Simulation summary

## initially pristine α-quartz SiO$_{2}$(0001) siloxane surface in which 4.9 oxygen atoms per nm² have each been exchanged for 2 Cl, 1.44 nm² supercell
r2SCAN+rVV10 results
remark: a rebuilt layer, which a real surface needn't reach
avg. Bader partial charge, added Cl on 1 Si: -0.77 e
r(Cl-Si), average bond length for added Cl atoms bonded to 1 Si: 2.018 Å

## initially bare GaAs(110), after adsorbing 8.9 Br per nm², 1.35 nm² cell
r2SCAN+rVV10 results
remark: a rebuilt layer, which a real surface needn't reach
avg. Bader partial charge, added Br on 2 Ga: -0.51 e
r(Br-Ga), average bond length for added Br atoms bonded to 2 Ga: 2.518 Å

## HF-exposed fluorinated α-Al$_{2}$O$_{3}$(0001) (starting surface 15.3 bridging F/nm², HF uptake 4.4 per nm²), 1.37 nm² supercell
r2SCAN+rVV10 results
remark: a rebuilt layer, which a real surface needn't reach
avg. Bader partial charge, added F on 2 Al: -0.89 e
r(F-Al), average bond length for added F atoms bonded to 2 Al: 1.822 Å

## NbN(100), initially unterminated, after 2.6 N/nm² were exchanged for 3 F each, 0.78 nm² supercell
r2SCAN+rVV10 results
avg. Bader partial charge, added F on 1 Nb: -0.63 e
r(F-Nb), average bond length for added F atoms bonded to 1 Nb: 1.874 Å

## 0.25 ML O(hcp)-(2×2)/Ru(0001) + 15.9 F(ads) per nm², 1.01 nm² supercell
r2SCAN+rVV10 results
remark: a rebuilt layer, which a real surface needn't reach
avg. Bader partial charge, added F on 1 Ru: -0.51 e
r(F-Ru), average bond length for added F atoms bonded to 1 Ru: 1.852 Å

## Ge(100)-(2×1), with one Cl on each dimer atom, after replacing 0.8 Cl per nm² by F, 1.28 nm² cell
r2SCAN+rVV10 results
avg. Bader partial charge, added F on 1 Ge: -0.70 e
r(F-Ge), average bond length for added F atoms bonded to 1 Ge: 1.738 Å